First-principles data

At the r²SCAN level, La2OS2 in Pnma shows a number of 5d electrons per lanthanum atom in filled states of 1.5, a La 5d-band center vs. VBM (occupied states) of -2.50 eV, a number of 4f electrons per lanthanum atom in filled states of 0.2, a La 4f-band center vs. VBM (occupied states) of -1.40 eV, a number of 2p electrons per oxygen atom in filled states of 4.7 and an O 2p-band center vs. VBM (occupied states) of -2.43 eV.
At the r²SCAN level, trigonal SnZnAcH in #156 shows a number of 5s electrons per tin atom in filled states of 1.4, a Sn 5s-band center vs. VBM (occupied states) of -7.61 eV, a number of 5p electrons per tin atom in filled states of 3.4, a Sn 5p-band center vs. VBM (occupied states) of -2.19 eV, a number of 1s electrons per hydrogen atom in filled states of 1.2 and a H 1s-band center vs. VBM (occupied states) of -4.85 eV.
According to r2SCAN+U+rVV10, ammineite (CuN2H6Cl2) has a number of 3p electrons per chlorine atom in filled states of 5.6 and a Cl 3p-band center vs. VBM (occupied states) of -1.61 eV.
At the r²SCAN level, orthorhombic Ir5Ba6O16 in #64 shows a number of 5p electrons per barium atom in filled states of 5.9, a band center ε_5p − EF of occupied Ba states of -12.26 eV, a number of 5d electrons per iridium atom in filled states of 6.7, a band center ε_5d − EF of occupied Ir states of -3.99 eV, a number of 2p electrons per oxygen atom in filled states of 5.0 and a band center ε_2p − EF of occupied O states of -4.00 eV.
According to r2SCAN+U, monoclinic FeCa4O5 in #12 has a number of 3d electrons per iron atom in filled states of 6.2, a Fe 3d-band center vs. VBM (occupied states) of -3.36 eV, a number of 2p electrons per oxygen atom in filled states of 5.4 and an O 2p-band center vs. VBM (occupied states) of -2.48 eV.
According to r2SCAN+U, Eu2MgNpO6 in C2/m has a number of 5f electrons per neptunium atom in filled states of 3.6, a band center ε_5f − EF of occupied Np states of -2.29 eV, a number of 2p electrons per oxygen atom in filled states of 4.8 and a band center ε_2p − EF of occupied O states of -3.76 eV.
According to r2SCAN+rVV10, monoclinic C7H4BrN3O2 in #14 has a number of 2p electrons per nitrogen atom in filled states of 3.1, a N 2p-band center vs. VBM (occupied states) of -5.68 eV, a number of 4p electrons per bromine atom in filled states of 5.0 and a Br 4p-band center vs. VBM (occupied states) of -2.89 eV.
At the r²SCAN level, CuAu3Zn in C2/c shows a number of 3d electrons per copper atom in filled states of 9.8, a band center ε_3d − EF of occupied Cu states of -2.60 eV, a number of 5d electrons per gold atom in filled states of 9.8, a band center ε_5d − EF of occupied Au states of -4.82 eV, a number of 3d electrons per zinc atom in filled states of 10 and a band center ε_3d − EF of occupied Zn states of -7.81 eV.
At the r²SCAN level, tetragonal Ni4MgSi6 in #121 shows a number of 3d electrons per nickel atom in filled states of 8.9, a band center ε_3d − EF of occupied Ni states of -3.51 eV, a number of 3p electrons per silicon atom in filled states of 2.9 and a band center ε_3p − EF of occupied Si states of -4.67 eV.
According to r2SCAN+rVV10, Ca6In2NS in Fm-3m has a number of 3p electrons per sulfur atom in filled states of 5.4 and a S 3p-band center vs. VBM (occupied states) of -3.97 eV.
At the r²SCAN level, tetragonal NiYBN in #129 shows a number of 4d electrons per yttrium atom in filled states of 1.7, a band center ε_4d − EF of occupied Y states of -4.01 eV, a number of 3d electrons per nickel atom in filled states of 8.7, a band center ε_3d − EF of occupied Ni states of -2.55 eV, a number of 2p electrons per boron atom in filled states of 2.3 and a band center ε_2p − EF of occupied B states of -4.65 eV.
According to r2SCAN+U, T′-La-438 has a number of 2p electrons per oxygen atom in filled states of 4.9 and an O 2p-band center vs. VBM (occupied states) of -3.18 eV.
According to r2SCAN+U, CrOF in P21/c has a number of 3d electrons per chromium atom in filled states of 4.0, a Cr 3d-band center vs. VBM (occupied states) of -2.70 eV, a number of 2p electrons per oxygen atom in filled states of 5.0, an O 2p-band center vs. VBM (occupied states) of -3.62 eV, a number of 2p electrons per fluorine atom in filled states of 5.6 and a F 2p-band center vs. VBM (occupied states) of -6.09 eV.
According to r2SCAN+U, NaCu2O2 in Pnma has a number of 3d electrons per copper atom in filled states of 9.5, a Cu 3d-band center vs. VBM (occupied states) of -3.39 eV, a number of 2p electrons per oxygen atom in filled states of 5.2 and an O 2p-band center vs. VBM (occupied states) of -3.51 eV.
According to r2SCAN+rVV10, rhombohedral AuLa2Te in #166 has a number of 5s electrons per tellurium atom in filled states of 1.6, a band center ε_5s − EF of occupied Te states of -11.77 eV, a number of 5p electrons per tellurium atom in filled states of 4.4 and a band center ε_5p − EF of occupied Te states of -3.44 eV.
According to r2SCAN+U, rhombohedral NiSnB2O6 in #148 has a number of 3d electrons per nickel atom in filled states of 8.2, a Ni 3d-band center vs. VBM (occupied states) of -2.24 eV, a number of 5s electrons per tin atom in filled states of 0.7, a Sn 5s-band center vs. VBM (occupied states) of -7.54 eV, a number of 5p electrons per tin atom in filled states of 0.9 and a Sn 5p-band center vs. VBM (occupied states) of -5.11 eV.
At the r²SCAN level, hexagonal Ga3PtRu2Sc3 in #189 shows a number of 4s electrons per gallium atom in filled states of 1.2, a band center ε_4s − EF of occupied Ga states of -6.77 eV, a number of 4p electrons per gallium atom in filled states of 2.2 and a band center ε_4p − EF of occupied Ga states of -3.09 eV.
At the r²SCAN level, orthorhombic In2Rh3Mn in #65 shows a number of 3d electrons per manganese atom in filled states of 5.4, a band center ε_3d − EF of occupied Mn states of -2.78 eV, a number of 4d electrons per rhodium atom in filled states of 8.5, a band center ε_4d − EF of occupied Rh states of -2.36 eV, a number of 5s electrons per indium atom in filled states of 1.0 and a band center ε_5s − EF of occupied In states of -6.72 eV.
According to r2SCAN+rVV10, triclinic C14H10BrF3O4 in #2 has a number of 4p electrons per bromine atom in filled states of 5.1, a Br 4p-band center vs. VBM (occupied states) of -1.18 eV, a number of 2p electrons per fluorine atom in filled states of 5.2 and a F 2p-band center vs. VBM (occupied states) of -6.13 eV.
At the r2SCAN+U level, monoclinic Np4CdO12 in #12 shows a number of 2p electrons per oxygen atom in filled states of 4.5 and an O 2p-band center vs. VBM (occupied states) of -2.82 eV.
At the r²SCAN level, tetragonal Pd4LaTe2 in #136 shows a number of 5d electrons per lanthanum atom in filled states of 2.1, a band center ε_5d − EF of occupied La states of -3.04 eV, a number of 4f electrons per lanthanum atom in filled states of 0.2, a band center ε_4f − EF of occupied La states of -1.66 eV, a number of 4d electrons per palladium atom in filled states of 9.4 and a band center ε_4d − EF of occupied Pd states of -2.65 eV.
At the r2SCAN+U level, CrRhO4 in P21/c shows a number of 3d electrons per chromium atom in filled states of 4.0, a band center ε_3d − EF of occupied Cr states of -3.24 eV, a number of 4d electrons per rhodium atom in filled states of 6.9, a band center ε_4d − EF of occupied Rh states of -3.41 eV, a number of 2p electrons per oxygen atom in filled states of 4.8 and a band center ε_2p − EF of occupied O states of -4.01 eV.
At the r²SCAN level, Mg2Zn6Ga in P-3m1 shows a number of 3d electrons per zinc atom in filled states of 10, a band center ε_3d − EF of occupied Zn states of -7.87 eV, a number of 4s electrons per gallium atom in filled states of 1.6, a band center ε_4s − EF of occupied Ga states of -7.05 eV, a number of 4p electrons per gallium atom in filled states of 3.8 and a band center ε_4p − EF of occupied Ga states of -3.58 eV.
At the r2SCAN+rVV10 level, monoclinic C16H12Cl2OS in #4 shows a number of 2p electrons per carbon atom in filled states of 2.8, a C 2p-band center vs. VBM (occupied states) of -5.68 eV, a number of 1s electrons per hydrogen atom in filled states of 0.7, a H 1s-band center vs. VBM (occupied states) of -6.51 eV, a number of 2p electrons per oxygen atom in filled states of 4.6 and an O 2p-band center vs. VBM (occupied states) of -3.89 eV.